First-principles data

adsorbate-free wurtzite-structure ZnO(10-10), ordered monolayer of C6H6O (R-OH → RO* + H*, R = phenyl, H* on a surface anion), Γ = 3.98 molecules nm⁻², 2/cell by BEEF-vdW on rev-vdW-DF2 geometries (remark: not checked against measurements) => reaction energy per molecule (from the uncoated surface and the gas, negative if favourable) -1.43 eV
uncoated RuAl(110) substrate, ordered monolayer of the sulfonic acid C4H10O3S (R-SO3H → RSO3* + ½ H2, R = butyl), Γ = 3.99 molecules nm⁻², 1/cell by rev-vdW-DF2 (remark: not checked against measurements; r2SCAN+rVV10's magnetism here may be an artefact) => reaction energy per molecule (from the uncoated surface and the gas, negative if favourable) -1.88 eV, reaction energy per area (from the uncoated surface and the gas, negative if favourable) -7.5 eV/nm², work function of the uncoated surface 4.96 eV
uncoated GaN(10-10) substrate, ordered monolayer of the carboxylic acid C7HF5O2 (R-COOH → RCOO* + H*, R = pentafluorophenyl, H* on a surface anion), Γ = 3.04 molecules nm⁻², 1/cell by BEEF-vdW on rev-vdW-DF2 geometries (remark: not checked against measurements) => reaction energy per molecule (from the uncoated surface and the gas, negative if favourable) -3.57 eV
(111) face of bare rhodium, ordered monolayer of the phosphonic acid C6H6F9O3P (R-PO(OH)2 → RPO3H* + ½ H2, R = 1H,1H,2H,2H-perfluorohexyl), Γ = 3.22 molecules nm⁻², 2/cell by rev-vdW-DF2 (remark: not checked against measurements) => reaction energy per molecule (from the uncoated surface and the gas, negative if favourable) -1.79 eV, reaction energy per area (from the uncoated surface and the gas, negative if favourable) -5.7 eV/nm², work function of the uncoated surface 5.46 eV
(10-10) face of bare ruthenium, ordered monolayer of the carboxylic acid C5H10O2 (R-COOH → RCOO* + ½ H2, R = butyl), Γ = 4.36 molecules nm⁻², 1/cell by r2SCAN+rVV10 on rev-vdW-DF2 geometries (remark: not checked against measurements) => reaction energy per molecule (from the uncoated surface and the gas, negative if favourable) -2.22 eV, work function of the uncoated surface 4.85 eV
bare rutile SnO2(110), ordered monolayer of the phosphonic acid C2H7O3P (R-PO(OH)2 → RPO3H* + H*, R = ethyl, H* on a surface anion), 4.66 molecules per nm², 2 per cell by rev-vdW-DF2 (remark: not checked against measurements; sensitive to the slab's thickness; not every molecule is bonded to the surface) => reaction energy per molecule (from the uncoated surface and the gas, negative if favourable) -2.66 eV, reaction energy per area (from the uncoated surface and the gas, negative if favourable) -12.4 eV/nm²
bare WC(0001), ending in W, ordered monolayer of the phosphonic acid C6H7O3P (R-PO(OH)2 → RPO3H* + ½ H2, R = phenyl), Γ = 3.9 molecules nm⁻², 2/cell by r2SCAN+rVV10 on rev-vdW-DF2 geometries (remark: not checked against measurements) => reaction energy per molecule (from the uncoated surface and the gas, negative if favourable) -3.19 eV, work function of the uncoated surface 5.15 eV
Si(111), with one OH on each top Si atom, ordered monolayer of the aminosilane C10H17NSi (O-H* + R-SiMe2(NMe2) → O-SiMe2R* + HNMe2, R = phenyl), Γ = 2.61 molecules nm⁻², 2/cell by r2SCAN+rVV10 on rev-vdW-DF2 geometries (remark: not checked against measurements) => reaction energy per molecule (from the uncoated surface and the gas, negative if favourable) -0.97 eV
bare GeO₂(110) in the rutile structure, ordered monolayer of the phosphonic acid C10H6F17O3P (R-PO(OH)2 → RPO3H* + H*, R = 1H,1H,2H,2H-perfluorodecyl, H* on a surface anion), Γ = 3.74 molecules nm⁻², 2/cell by r2SCAN+rVV10 on rev-vdW-DF2 geometries (remark: not checked against measurements; sensitive to the slab's thickness; a proton has passed between the heads, so the equation gives their average form) => reaction energy per molecule (from the uncoated surface and the gas, negative if favourable) -3.73 eV
(110) face of bare copper, ordered monolayer of the thiol C18H38S (R-SH → RS* + ½ H2, R = octadecyl), Γ = 4.46 molecules nm⁻², 2/cell by BEEF-vdW on rev-vdW-DF2 geometries (remark: not checked against measurements; without the metal adatoms that real thiolates bind; a thicker slab binds a little more weakly) => reaction energy per molecule (from the uncoated surface and the gas, negative if favourable) -2.08 eV
uncoated TiN(100) substrate, ordered monolayer of the carboxylic acid C12H22O2 (R-COOH → RCOO* + ½ H2, R = undec-10-enyl), Γ = 3.2 molecules nm⁻², 2/cell by optB88-vdW on rev-vdW-DF2 geometries (remark: not checked against measurements) => reaction energy per molecule (from the uncoated surface and the gas, negative if favourable) -3.48 eV
bare Ta(110), ordered monolayer of the phosphonic acid C12H11O3P (R-PO(OH)2 → RPO3H* + ½ H2, R = biphenyl-4-yl), 4.35 molecules per nm², 2 per cell by r2SCAN+rVV10 on rev-vdW-DF2 geometries (remark: not checked against measurements) => reaction energy per molecule (from the uncoated surface and the gas, negative if favourable) -3.79 eV, work function of the uncoated surface 5.00 eV
bare Ag(111), ordered monolayer of the sulfonic acid C4H10O3S (R-SO3H → RSO3* + ½ H2, R = butyl), 3.47 molecules per nm², 1 per cell by rev-vdW-DF2 (remark: not checked against measurements) => reaction energy per molecule (from the uncoated surface and the gas, negative if favourable) -1.02 eV, reaction energy per area (from the uncoated surface and the gas, negative if favourable) -3.6 eV/nm², work function of the uncoated surface 4.81 eV
bare MgO(100), ordered monolayer of the sulfonic acid C18H38O3S (R-SO3H → RSO3* + H*, R = octadecyl, H* on a surface anion), 3.79 molecules per nm², 1 per cell by rev-vdW-DF2 (remark: not checked against measurements) => reaction energy per molecule (from the uncoated surface and the gas, negative if favourable) -3.15 eV, reaction energy per area (from the uncoated surface and the gas, negative if favourable) -11.9 eV/nm²
α-Al₂O₃(0001) hydroxylated to 15.3 bridge-bonded OH per nm², ordered monolayer of the aminosilane C15H33NSi (O-H* + R-SiMe2(NMe2) → O-SiMe2R* + HNMe2, R = undec-10-enyl), Γ = 3.41 molecules nm⁻², 2/cell by r2SCAN+rVV10 on rev-vdW-DF2 geometries (remark: not checked against measurements) => reaction energy per molecule (from the uncoated surface and the gas, negative if favourable) -0.16 eV
(0001) face of bare cobalt, ordered monolayer of the carboxylic acid C7HF5O2 (R-COOH → RCOO* + ½ H2, R = pentafluorophenyl), Γ = 2.72 molecules nm⁻², 1/cell by rev-vdW-DF2 (remark: not checked against measurements) => reaction energy per molecule (from the uncoated surface and the gas, negative if favourable) -1.29 eV, reaction energy per area (from the uncoated surface and the gas, negative if favourable) -3.5 eV/nm², work function of the uncoated surface 5.23 eV
bare TiO₂(110) in the rutile structure, ordered monolayer of the sulfonic acid C6H6O3S (R-SO3H → RSO3* + H*, R = phenyl, H* on a surface anion), Γ = 2.61 molecules nm⁻², 1/cell by r2SCAN+rVV10 on rev-vdW-DF2 geometries (remark: not checked against measurements; sensitive to the slab's thickness) => reaction energy per molecule (from the uncoated surface and the gas, negative if favourable) -2.75 eV
hydroxylated (-111) surface of monoclinic ZrO₂, with 4.5 bridging OH per square nanometre, ordered monolayer of the silanetriol C10H7F17O3Si (O-H* + R-Si(OH)3 → O-Si(OH)2R* + H2O, R = 1H,1H,2H,2H-perfluorodecyl), Γ = 2.25 molecules nm⁻², 1/cell by rev-vdW-DF2 (remark: not checked against measurements; the silanes aren't cross-linked; protons moved, so the layer isn't quite the equation's product; includes a rearrangement of the surface) => reaction energy per molecule (from the uncoated surface and the gas, negative if favourable) -2.18 eV, reaction energy per area (from the uncoated surface and the gas, negative if favourable) -4.9 eV/nm²
uncoated RuO₂(110) substrate, ordered monolayer of the amine C4H11N (R-NH2 → RNH2*, R = butyl), Γ = 3.4 molecules nm⁻², 2/cell by r2SCAN+rVV10 on rev-vdW-DF2 geometries (remark: not checked against measurements; r2SCAN+rVV10's magnetism here may be an artefact; without spin, though the layer may be magnetic) => reaction energy per molecule (from the uncoated surface and the gas, negative if favourable) -2.28 eV
(0001) face of bare titanium, ordered monolayer of the carboxylic acid C5H10O2 (R-COOH → RCOO* + ½ H2, R = butyl), Γ = 5.39 molecules nm⁻², 2/cell by rev-vdW-DF2 (remark: not checked against measurements; r2SCAN+rVV10's magnetism here may be an artefact; a carboxylate has bent over, and binds through its carbon too; without spin, though the layer may be magnetic) => reaction energy per molecule (from the uncoated surface and the gas, negative if favourable) -4.77 eV, reaction energy per area (from the uncoated surface and the gas, negative if favourable) -25.7 eV/nm²
(111) face of bare platinum, ordered monolayer of the alcohol C8H18O (R-OH → RO* + ½ H2, R = octyl), Γ = 4.28 molecules nm⁻², 2/cell by optB88-vdW on rev-vdW-DF2 geometries (remark: not checked against measurements) => reaction energy per molecule (from the uncoated surface and the gas, negative if favourable) -0.47 eV
(111) face of bare nickel, ordered monolayer of the alkyne C12H5F17 (R-C≡CH → RCC* + ½ H2, R = 1H,1H,2H,2H-perfluorodecyl), Γ = 2.75 molecules nm⁻², 1/cell by BEEF-vdW on rev-vdW-DF2 geometries (remark: not checked against measurements) => reaction energy per molecule (from the uncoated surface and the gas, negative if favourable) -2.13 eV, work function of the uncoated surface 5.28 eV
bare Re(0001), ordered monolayer of the amine C8H19N (R-NH2 → RNH2*, R = octyl), 4.36 molecules per nm², 2 per cell by r2SCAN+rVV10 on rev-vdW-DF2 geometries (remark: not checked against measurements) => reaction energy per molecule (from the uncoated surface and the gas, negative if favourable) -1.64 eV, work function of the uncoated surface 5.17 eV
bare CoSi2(111), ending in a Si-Co-Si trilayer, ordered monolayer of the thiol C18H38S (R-SH → RS* + ½ H2, R = octadecyl), 3.28 molecules per nm², 2 per cell by r2SCAN+rVV10 on rev-vdW-DF2 geometries (remark: not checked against measurements) => reaction energy per molecule (from the uncoated surface and the gas, negative if favourable) -3.07 eV, work function of the uncoated surface 5.34 eV